Computed values

According to DFT-r2SCAN, a Zn atom (bonded to 4 O; 2.90 Å from the defect) at interstitial H (charge -1; as H on metal; nearest metals In at 1.7 Å, In at 2.1 Å, Zn at 2.9 Å, Ga at 3.0 Å and In at 3.1 Å) in amorphous In-Ga-Zn-O (In:Ga:Zn = 4:2:3) (remark: such values missed their lab check; a learned potential made the glass; usually not the lowest form at this charge) has a ⁶⁷Zn quadrupole coupling constant (C_Q) of 32.0 MHz and an asymmetry parameter of the nuclear quadrupole interaction of 0.44.
At the DFT-r2SCAN level, a Zn atom (neighbours O at 1.95, 1.99, 2.03 and 2.04 Å; nearest metal Zn at 2.95 Å; 2.43 Å from the defect) at interstitial H (charge +1; as a hydroxyl; nearest metals Ga at 2.3 Å, Zn at 2.4 Å, Zn at 2.5 Å, Ga at 2.6 Å and Zn at 3.2 Å) in InGaZnO4 quenched into the amorphous state at 3 K ps⁻¹ (remark: such values missed their lab check; a learned potential made the glass; the sign means little, as η is near 1) shows a ⁶⁷Zn quadrupole coupling constant (C_Q) of -16.9 MHz and an asymmetry parameter of the nuclear quadrupole interaction of 0.89.
At the LAK on r²SCAN geometries level, a Zn atom (bonded to 4 O; 2.45 Å from the defect) at interstitial H (charge +1; as a hydroxyl; nearest metals Zn at 2.4 Å, Zn at 2.4 Å, Zn at 2.4 Å, Zn at 2.5 Å and Zn at 2.5 Å) in amorphous In-Zn-O with In:Zn = 1:5 (remark: such values missed their lab check; a learned potential made the glass) shows a ⁶⁷Zn quadrupole coupling constant (C_Q) of 7.9 MHz.
According to DFT-r2SCAN, a Zn atom (bonded to 4 O; 2.80 Å from the defect) at interstitial H (charge +1; as a hydroxyl; nearest metals Ga at 2.4 Å, In at 2.4 Å, In at 2.7 Å, Zn at 2.8 Å and Zn at 3.0 Å) in amorphous In-Ga-Zn-O (In:Ga:Zn = 2:1:2) (remark: such values missed their lab check; a learned potential made the glass) has a ⁶⁷Zn quadrupole coupling constant (C_Q) of -13.2 MHz and an asymmetry parameter of the nuclear quadrupole interaction of 0.31.
According to LAK on r²SCAN geometries, a Zn atom (bonded to 3 O; to 4 O without the defect; 2.82 Å from the defect) at an O vacancy holding one H (charge -1; as H on metal; the missing O was bonded to 4 Zn; nearest metals Zn at 1.3 Å, Zn at 1.7 Å, Zn at 1.7 Å, Zn at 2.8 Å and In at 3.3 Å) in amorphous In-Zn-O with In:Zn = 1:3 (remark: such values missed their lab check; a learned potential made the glass; it may ionize in a larger cell; metals trap two of the electrons, and in HSE06 such forms are almost never as stable as charge +1; includes a lasting rearrangement of the glass) has a ⁶⁷Zn quadrupole coupling constant (C_Q) of 53.8 MHz.
According to LAK on r²SCAN geometries, a Zn atom (bonded to 4 O; 3.73 Å from the defect) at an O vacancy holding one H (charge -1; as H on metal; the missing O was bonded to 4 Zn; nearest metals Zn at 1.5 Å, Zn at 1.7 Å, In at 2.1 Å, Zn at 2.7 Å and Zn at 3.3 Å) in amorphous In-Ga-Zn oxide (In:Ga:Zn = 1:1:4) (remark: such values missed their lab check; a learned potential made the glass; it may ionize in a larger cell; metals trap two of the electrons, and in HSE06 such forms are almost never as stable as charge +1) has a ⁶⁷Zn quadrupole coupling constant (C_Q) of -20.9 MHz.
According to LAK on r²SCAN geometries, a Zn atom (bonded to 4 O; 2.85 Å from the defect) at interstitial H (charge -1; as H on metal; nearest metals Zn at 1.6 Å, Ga at 1.8 Å, Zn at 2.8 Å, Zn at 2.9 Å and Ga at 2.9 Å) in amorphous In-Ga-Zn-O (In:Ga:Zn = 1:3:2) (remark: such values missed their lab check; a learned potential made the glass; usually not the lowest form at this charge) has a ⁶⁷Zn quadrupole coupling constant (C_Q) of 26.3 MHz.
At the HSE06 on r²SCAN geometries level, a Zn atom (bonded to 4 O at 1.87 to 2.26 Å) in amorphous In-Ga-Zn-O (In:Ga:Zn = 1:2:1) (quenched, defect-free, sample ID 4) (remark: such values missed their lab check; a learned potential made the glass) shows a ⁶⁷Zn quadrupole coupling constant (C_Q) of 40.4 MHz.
According to HSE06 on r²SCAN geometries, a Zn atom (bonded to 4 O; 3.52 Å from the defect) at an O vacancy holding one H (charge +1; as H on metal; the missing O was bonded to 1 In and 3 Zn; nearest metals Zn at 1.7 Å, In at 2.2 Å, Zn at 2.4 Å, Zn at 2.5 Å and In at 3.3 Å) in amorphous In-Zn-O with In:Zn = 1:1 (remark: such values missed their lab check; a learned potential made the glass) has a ⁶⁷Zn quadrupole coupling constant (C_Q) of 22.1 MHz.
At the HSE06 on r²SCAN geometries level, a Zn atom (bonded to 4 O; 1.87 Å from the defect) at an O vacancy (charge +2; the missing O was bonded to 1 Ga and 2 Zn; nearest metals Zn at 1.9 Å, Ga at 2.4 Å, Zn at 2.5 Å, Ga at 2.8 Å and Zn at 3.6 Å) in amorphous In-Ga-Zn-O (In:Ga:Zn = 1:3:6) (remark: such values missed their lab check; a learned potential made the glass) shows a ⁶⁷Zn quadrupole coupling constant (C_Q) of -11.2 MHz.
At the DFT-r2SCAN level, a Zn atom (bonded to 4 O at 1.84 to 2.05 Å) in amorphous In-Ga-Zn oxide (In:Ga:Zn = 1:1:2) (defect-free, quenched sample 6) (remark: such values missed their lab check; a learned potential made the glass) shows a ⁶⁷Zn quadrupole coupling constant (C_Q) of 26.3 MHz and an asymmetry parameter of the nuclear quadrupole interaction of 0.81.
According to HSE06 on r²SCAN geometries, a Zn atom (bonded to 4 O; 2.96 Å from the defect) at an O vacancy holding one H (charge -1; as H on metal; the missing O was bonded to 1 Ga and 3 Zn; nearest metals Zn at 1.5 Å, Zn at 1.6 Å, Zn at 1.8 Å, Zn at 2.0 Å and Zn at 3.3 Å) in amorphous Ga-Zn-O with Ga:Zn = 1:2 (remark: such values missed their lab check; a learned potential made the glass; metals trap two of the electrons, and in HSE06 such forms are almost never as stable as charge +1) has a ⁶⁷Zn quadrupole coupling constant (C_Q) of 20.8 MHz.